Simulation summary

formula & space group & theory & result \\
\hline
Fr$_{3}$MnO$_{4}$ & Imm2 & r2SCAN+U+rVV10 & magnetization M 0.00 μ_B/atom \\
Na$_{3}$SeF & Pm$\bar{3}$m & r2SCAN+SOC & SOC-induced valence-band spin splitting 0.00 meV; valence-band spin-splitting strength α$_{v}$ 0.00 eV Å; magnitude of the conduction-band spin splitting 0.00 meV; conduction-band spin-splitting constant α 0.00 eV Å \\